ωB97M-V/SMD//B3LYP-D4 gives the aqueous cleavage of the Si-O bond of Si(OH)3-OCH3 (a cluster model of deposited SiO2) by HF (with 3 extra explicit water molecules and 1 M etchant, via an associative route) (remark: this method missed its lab check) a ΔG‡(25 °C, largest rise from reactants or any earlier minimum) of 63.5 kJ mol⁻¹, a per-bond log10 TST rate (rate in s⁻¹) for 1 M etchant at T = 25 °C of 1.7 and a common logarithm of the per-bond second-order rate constant k2 in L mol⁻¹ s⁻¹ (Eyring theory, 25 °C, infinite dilution) of 1.7.
r2SCAN-D4/SMD//B3LYP-D4 gives the aqueous cleavage of the Si-O bond of Si(OH)3-OSiH3 (a cluster model of SiO2) by H3PO4 (3 further explicit waters, etchant at 1 mol/L, associative path) (remark: this method missed its lab check) a ΔG‡(25 °C, largest rise from reactants or any earlier minimum) of 65.6 kJ mol⁻¹ and a per-bond log10 TST rate (rate in s⁻¹) for 1 M etchant at T = 25 °C of 1.3.
r2SCAN-D4/SMD//B3LYP-D4 gives Si–O bond breaking in Si(OH)₃-OAl(OH)₂(H₂O) (a cluster representing aluminum silicate) via H₃O⁺-assisted hydrolysis in water (with 3 extra explicit water molecules and 1 M etchant, via an associative route) (remark: this method missed its lab check; the metal has fewer neighbors than in many solids, so may react far more easily than its film; the metal may hold too few waters; forms with a further bridge, which can be much lower, were left out) a ΔG‡(25 °C, largest rise from reactants or any earlier minimum) of 73.8 kJ mol⁻¹ and a per-bond log10 TST rate (rate in s⁻¹) for 1 M etchant at T = 25 °C of -0.1.
ωB97M-V/C-PCM//B3LYP-D4 predicts that the hydrolytic cleavage of the Si–N bond in water, aided by H₃PO₄, at a SiH-NH vertex of the otherwise H-capped Si₄(NH)₆ cage used to model silicon nitride (with 3 extra explicit water molecules and 1 M etchant, via an associative route) (remark: this method missed its lab check; rough, as its top isn't a saddle; ωB97M-V's Si-N barriers are far below those from measured etch rates) has a ΔG‡(25 °C, largest rise from reactants or any earlier minimum) of 25.5 kJ mol⁻¹ and a per-bond log10 TST rate (rate in s⁻¹) for 1 M etchant at T = 25 °C of 8.3.
ωB97M-V/SMD//B3LYP-D4 gives the aqueous reaction Si(CH₃)₂(OH)-OSi(OH)₃ + H2O (Si–O cleavage, low-k organosilicate cluster model) (3 further explicit waters, in pure water, a second alternative to the lowest path found, associative path) (remark: this method missed its lab check) a ΔG‡(25 °C, largest rise from reactants or any earlier minimum) of 140.2 kJ mol⁻¹.
r2SCAN-D4/SMD//B3LYP-D4 predicts that the aqueous cleavage of the Si-O bond of Si(OSiH3)3-OSiH3 (a cluster model of SiO2) by OH⁻ (3 further explicit waters, etchant at 1 mol/L, associative path) (remark: this method missed its lab check) has a ΔG‡(25 °C, largest rise from reactants or any earlier minimum) of 52.7 kJ mol⁻¹ and a per-bond log10 TST rate (rate in s⁻¹) for 1 M etchant at T = 25 °C of 3.6.
ωB97M-V/C-PCM//B3LYP-D4 gives Si–N bond cleavage by aqueous HF₂⁻ in the silicon nitride cluster model SiF₃-NHSiH₃ (3 extra explicit H2O, [etchant] = 1 M, associative alternative to the lowest pathway found) (remark: this method missed its lab check; the vibrations don't confirm a saddle; ωB97M-V's Si-N barriers are far below those from measured etch rates) a ΔG‡(25 °C, largest rise from reactants or any earlier minimum) of 30.1 kJ mol⁻¹.
LC-ωPBE-D3(BJ)/SMD//B3LYP-D4 gives the acid hydrolysis reaction [B(OH)₃–F]⁻(aq) + H₃O⁺(aq) (B–F cleavage) (3 extra explicit H2O, [etchant] = 1 M, dissociative mechanism) (remark: this method missed its lab check) a ΔG‡(25 °C, largest rise from reactants or any earlier minimum) of 43.7 kJ mol⁻¹ and a per-bond log10 TST rate (rate in s⁻¹) for 1 M etchant at T = 25 °C of 5.1.